compound	symmetry	system	functional	calculated largest energy gap near the Fermi level [eV]	calculated gap between the highest occupied and lowest unoccupied levels [eV]
titanium platinum nickel germanide (Ti5Pt3Ni2Ge5)	#5	neutral point defect V_Ti (site 2 of 3), 30-atom cell	DFT-HSE06	0.231	0.190